Simulation summary

1. Ga-doped layered hexagonal Al₀.₆₇Sc₀.₃₃N (33.3% of cation sites, layers held flat), σ = 0, single SQS configuration, Sc₁₆Al₁₆Ga₁₆N₄₈: r²SCAN (remark: not checked against measurements) energy difference from the wurtzite phase, E − E_wurtzite 161.1 meV per formula unit
2. amorphous phase of Si₂N₂O, reaction Si-O + H2O → Si-OH + H-O of one molecule with one Si-O bond, for one representative 1.64 Å Si–O bond, attacked Si coordinated by 1 O and 3 N, leaving O by 2 Si, Si–O–Si angle 128°: transition-state theory on r2SCAN+rVV10 (remark: not checked against measurements; a learned potential made the glass; the attacked bond doesn't fully break; no tunnelling or back reaction) log10 of the pre-exponential factor in s⁻¹ at 900 °C, including the zero-point contribution 11.8
3. bare Ru(0001) surface, tricarbonyl(trimethylenemethane)ruthenium adsorbed on a full inhibitor layer of thiophene (bound by thiophene → C4H4S*; 2.5 per nm²), less one molecule per cell,, 1.57 nm² periodic slab model: r2SCAN+rVV10 (remark: not checked against measurements; it binds more strongly between the inhibitors) E_ads of the molecule (negative = bound) -0.85 eV
4. tetragonal polymorph of ZrO₂ (P42/nmc) with 3.12% of its cation sites taken by Mg and 6.25% by Ta, σ = 0, single SQS configuration, Zr₂₉Ta₂MgO₆₄: r2SCAN+rVV10 average Born effective charge of Ta 6.24 e, average Born effective charge of Zr 5.44 e, average Born effective charge of Mg 2.32 e, average Born effective charge of O -2.70 e
5. Si at the Σ5 (210)[001] symmetric tilt grain boundary of Ir (fcc), sitting substitutionally on Ir positions, solute excess counted as 3.03 solute atoms per nm²: r2SCAN + Landauer transport (remark: this method missed its lab check on pure metals' clean boundaries; may not be converged) solute contribution to the specific grain boundary resistance 0.287 fΩ m², specific resistance 0.742 fΩ m², mean electron reflection probability 60.3 %, G/A (Landauer) 0.8127 ×10¹⁵ S/m²
6. polar orthorhombic (Pca21) ZrO2 with Ti on 6.25% of the cation sites, clamped to the polar phase's (111) plane at -3% biaxial strain, in its own lowest orientation, one quasi-random Zr30Ti2O64 cell: r2SCAN+rVV10 volume/cation 32.40 Å^3, average in-plane stress (positive = tensile, negative = compressive) -12.8 GPa
7. N_O in amorphous In-Ga-Zn-O (In:Ga:Zn = 1:1:4), O site with d(O–Ga) = 1.82 Å and d(O–Zn) = 1.90, 1.94 Å in the defect-free cell: HSE (remark: a learned potential made the glass; not checked against measurements, and a related check on crystals missed; the RPA puts such levels lower in energy; one site in one model) E_c − ε(+1/-1) 0.71 eV
8. fluorinated α-Al₂O₃(0001) with 15.3 F/nm², reaction Al(OH)2* + F* + H2O(g) → Al(OH)3* + HF(g) at a top Al atom (originally bonded to 3 O and 3 F), in-plane supercell area: 1.37 nm2: ωB97M-V//r2SCAN+rVV10 (remark: not checked against measurements) ligand uptake energy (negative = exothermic) 0.29 eV
9. β-Si₃N₄(0001) with mixed OH/NH termination (6.0 and 6.0 groups per nm², respectively), reaction O-H* + butanal → O-(butanal·H)*, supercell area 1.50 nm², p_gas = 10 Pa: transition-state theory on rev-vdW-DF2//r2SCAN+rVV10 (remark: this method missed its lab check on sticking probabilities; an unconfirmed saddle; the product can fall back, so it assumes a further step that takes 1 s; the slab has a lower form; with estimated vibrations) log10 of the net rate per site in s⁻¹ at 150 °C, ignoring competing reactions -7.2, log10 of the net rate per site in s⁻¹ at 250 °C, ignoring competing reactions -8.6, log10 of the net rate per site in s⁻¹ at 350 °C, ignoring competing reactions -9.6, log10 of the net rate per site in s⁻¹ at 450 °C, ignoring competing reactions -10.3
10. monoclinic hafnium dioxide [P2₁/c], N_O defect, O site in a shell of 4 Hf, mean radius 2.20 Å, charge states 0 and -1 with net moments of 1 μB and 0 μB respectively, the 0 state being metastable: HISS + one-dimensional multiphonon theory with HSE06 coupling (remark: one charge is never the lowest (negative U); the host also self-traps holes; other routes probably dominate; depends on where the coupling is taken; such values missed their lab check badly, and real capture can be far faster) σ_p (direct multiphonon, 300 K, q = -1) 7.4e-17 cm²
11. In₂O₃ (amorphous), In atom (bonded to 6 O; 3.85 Å from the defect) at an O vacancy holding one H (charge +1; as H on metal; the missing O was bonded to 3 In; nearest metals In at 2.1 Å, In at 2.3 Å, In at 3.1 Å, In at 3.7 Å and In at 3.9 Å): HSE06 on r2SCAN geometries (remark: such values missed their lab check, which had only other elements; a learned potential made the glass; includes a lasting rearrangement of the glass) QCC C_Q for In-115 78 MHz
12. cubic boron arsenide, Niᵢ defect, neutral charge state, defect density 1×10²⁰ cm⁻³: HSE06 (partly with r2SCAN force constants) + T-matrix and Boltzmann transport (remark: the same calculation in r2SCAN missed its lab check) relative reduction in κ_ph (300 K) 85 %, defect contribution to the thermal resistivity at room temperature 3.6 m K/kW
13. 4H-silicon carbide, W_C defect, at the 2b Wyckoff position with 4 Si nearest neighbours, average distance 1.88 Å: r2SCAN with HSE06 band edges (remark: spin-orbit coupling matters here, and is left out; less sure for a partly filled d or f shell; the host's gap may be too narrow) ε(+2/+1) − E_v 1.30 eV, E_c − ε(+2/+1) 1.83 eV, ε(+1/0) − E_v 1.87 eV, E_c − ε(+1/0) 1.27 eV, ε(0/-1) − E_v 2.99 eV, E_c − ε(0/-1) 0.15 eV [experimental value: SiC (4H, P63mc): defect level below the conduction band = 1.45 eV (for W, deep donor (+/0), approximate optical photoionization threshold, photo-induced absorption threshold)]
14. 5-layer stack of BN in Ab Bc Ca Bc Ca stacking, stacking sequence read from the bottom up, capital letters denote anions: r2SCAN+rVV10 lattice constant (fixed at the monolayer value) 2.498 Å, potential step (top vacuum minus bottom vacuum) 239.8 mV, out-of-plane dipole moment per unit area P_2D (positive upward) 2.123 pC/m
15. isolated system of one neutral scandium atom and one neutral krypton atom, lowest-energy state found, separate α and β spatial orbitals: scalar-relativistic r2SCAN (remark: spin-contaminated, so the true ground state's may differ) net number of unpaired spins at a separation of 3.5 Å 1
16. (112̄0)-cut slab of B4 (wurtzite, P63mc) GaN with 10 cationic layers and vacuum on both sides, 3 H₂O adsorbed on each surface per 29 Å² cell: one-shot HSE06 on r2SCAN+rVV10 orbitals and geometries (remark: not checked against measurements; some molecules are loosely bound and turn easily; sensitive to the arrangement of H) ΔIP vs. bare film (bulk VBM reference, mean of both surfaces) -0.25 eV
17. intermediate in the aqueous cleavage of the Ge-O bond of Ge(OH)3-OSiH3 (a cluster model of SiGe's oxide) by H2O2 (keeping its O-O bond), 3 further explicit waters, etchant at 1 mol/L, associative path; at this point: adduct: ωB97M-V/SMD//B3LYP-D4 Ge–O(leaving group) Wiberg bond index 0.60, central Ge atomic charge (IAO) 1.72 e, charge of the departing O atom in the intrinsic atomic orbital basis -1.01 e
18. gas-phase dissociative ionization e⁻ + Cu(acac)(OH2) → Cu(OH2)⁺ + acac + 2 e⁻, acac: acetylacetonato: ωB97M-V//ωB97X-D3(BJ) (remark: not checked against measurements) thermochemical threshold at 0 K 10.03 eV
19. Cl⁺ fragment ion production via e⁻ + CH₂ClCH₂Cl → CH₂ClCH₂ + Cl⁺ + 2e⁻ in the gas phase, parent molecule: 1,2-dichloroethane: r2SCAN-D4//ωB97X-D3(BJ) thermochemical threshold at 0 K 16.39 eV
20. SiI₃CH₂CHCH₂ on Ni/Si-terminated NiSi(111): rev-vdW-DF2 ΔZPE of adsorption 0.03 eV, net atoms-in-molecules (AIM) charge of the adsorbate -1.16 e, work function shift on adsorption at 1 adsorbate per 1.16 nm² -0.27 eV, highest-frequency harmonic mode of the adsorbate 2965 1/cm
21. BN(CH₃)₂* → N(CH₃)₂* + B* on W(110): harmonic transition-state theory on r2SCAN+rVV10//rev-vdW-DF2 (remark: the same calculation in rev-vdW-DF2 missed its lab check on barriers) log10(k_f/s⁻¹) at 200 °C -1.1, log10(k_f/s⁻¹) at 300 °C 1.3, log10(k_f/s⁻¹) at 400 °C 3.1, log10 k_b (s⁻¹ per site, unit coverages) at 300 °C 4.1
22. the gas-phase reaction Sc(NMe2)3 → Sc(NMe2)2 + NMe2: PBE0-D3(BJ) (remark: not checked against measurements) BDE at 298 K 346.4 kJ mol⁻¹, entropy of reaction, ΔS_rxn (T = 298 K, P = 1 bar) 193 J/(mol K)
23. Ti₅₄B₃₆N₁₀ in the amorphous state, rapidly cooled from the liquid state: GGA-PBEsol (remark: some light atoms bonded to each other; a learned potential made the glass) gravimetric density 4.63 g/cm^3
24. oxygen vacancy near the a-Al₂O₃/a-InGaZnO₄ interface, 1.6 Å into the amorphous InGaZnO4 from interface 2, total charge +2, reaction: H in the O vacancy + H on a nearby anion → the vacancy + H2: HISS + transition-state theory with a kT/h prefactor (remark: one path at one site in one model; the products have a lower arrangement; not checked against measurements) log10 k_r (s⁻¹, ZPE-corrected, T = 125 °C) 9.5, log10 k_r (s⁻¹, ZPE-corrected, T = 400 °C) 11.1
25. atomic iodine adsorbed on the silicon-terminated (111) surface of C54-phase TiSi₂ precovered with 8.8 silicon atoms per square nanometer, periodic surface cell of 1.36 square nanometres: optB88-vdW//rev-vdW-DF2 (remark: the same calculation in rev-vdW-DF2 missed its lab check on clean surfaces) energy of adsorption (negative = exothermic) -2.24 eV, change in E_ads with respect to the pristine surface (positive = less strongly bound) 0.20 eV
26. the gas-phase dissociative electron attachment e⁻ + SiH3(NsBu2) → SiH2(NsBu2) + H⁻: PBE0-D3(BJ)//ωB97X-D3(BJ) (remark: not checked against measurements) thermochemical threshold at 0 K 2.97 eV
27. HfZrO₄ (HZO) [Pc], W_Hf defect, net magnetization 0 μB (q = +2), 1 μB (q = +1): DD-r2SCAN (remark: the host also self-traps holes; such values missed their lab check) vertical emission energy for radiative hole capture at charge state +1 2.34 eV, vertical photoionisation energy for hole release from charge state +2 4.33 eV
28. V/N co-substituted polar orthorhombic Hf₀.₅Zr₀.₅O₂, V at 12.5% of the cation sublattice and N at 6.25% of the anion sublattice, σ = 0, Hf₁₄Zr₁₄V₄O₆₀N₄ SQS (one configuration), monodomain, direction 1 = longest axis, direction 3 = +P defined from the fluorite structure: LDA (remark: not checked against measurements) elastic constant C44 77 GPa, elastic constant C55 56 GPa, elastic constant C66 99 GPa
29. O vacancy near the monoclinic-HfO₂(001)/amorphous-SiO₂ interface, 3.5 Å into the monoclinic HfO2 from interface 2, at a site bonded to 3 Hf, Fermi level at the VBM of monoclinic HfO2, against O2 molecules: HISS (remark: one site in one model; a nearby site is lower; a lower state of another sort isn't counted; not checked against measurements) ΔH_f (q = +1) 2.15 eV
30. zincblende indium(III) arsenide, Tiᵢ defect: r2SCAN+rVV10 Bader charge of the Ti atom in charge state +3 1.39 e, Bader charge of the Ti atom in charge state +2 1.25 e
31. a-InGaZnO₄ model prepared by cooling at 3 K/ps, Zn atom (bonded to 4 O; 2.55 Å from the defect) at an O vacancy holding one H (charge +1; as H on metal; the missing O was bonded to 3 Ga; nearest metals Ga at 1.6 Å, Ga at 2.1 Å, Ga at 2.7 Å, Ga at 2.8 Å and In at 3.3 Å): HSE06 on r2SCAN geometries (remark: such values missed their lab check; a learned potential made the glass; includes a lasting rearrangement of the glass) electric quadrupole interaction constant C_Q(⁶⁷Zn) -18.4 MHz
32. silyl-transfer reaction SiH(CH₃)₃ + Si₂H₆ → CH₃Si(CH₃)₂SiH₃ + SiH₄ in the gas phase: CCSD(T)//ωB97X-D3(BJ) (remark: not checked against measurements) activation enthalpy ΔH‡ at 298 K for the singlet pathway from isolated reactants 275.0 kJ mol⁻¹